Computed values

Crystal  Space group  Case  Method  Remark  Conduction-band effective mass [mₑ]
Pb2Zn3SnS6  P3m1  -  r2SCAN  doubtful: it relaxed to a cell whose proportions differ from the given one's by over 8%  0.23
aluminum tetraoxycarbide  Cmc2_1, No. 36  (001) in-plane biaxial strain of +1%  LAK  -  0.39
OsRbCsO4  I-4, No. 82  -  PBEsol  -  3.00
H4MnO2Cl2  C2/m  +3% uniaxial strain along [001], other dimensions held  mBJ  not the ground state; doubtful: the differences between the cells may be largely numerical noise or rounding  2.99
C24H16F4I2N2  P-1, No. 2  uniaxial [010] strain of +2.4%  MS-PBEl  doubtful  6.19
Na6AsPS8  Pm  +1% uniaxial strain along [001]  r2SCAN+rVV10  doubtful  1.97
PdK2O2  Cmc2_1, No. 36  -  LDA  -  1.96
Ta4Li3NaO12  Im-3, No. 204  -  PBEsol  doubtful  0.49
ordered SrSe0.25Te0.75  Cmmm, No. 65  -  BLYP+D3  doubtful  0.33
MnZnF4  P-1  -  r2SCAN  not the ground state  0.47
HgCd2MgSe4  P3m1, No. 156  -  PBEsol  doubtful: the gap is so narrow that the bands may be inverted  0.04
Pb5CdSeTe5  P3m1  -  r2SCAN  -  0.16
BaCa2MgSi2O8  P-3m1  -  r2SCAN  -  0.44
Pb5Zn2S5Se2  Cm, No. 8  -  PBEsol  -  0.36
Li14P2N6O3  P-3, No. 147  (0001) in-plane biaxial strain of +2.4%, no out-of-plane cell relaxation  r2SCAN  -  0.63
titanium dichloride  Fmm2, No. 42  (010) in-plane biaxial strain of -0.5%  r2SCAN+rVV10  doubtful  1.11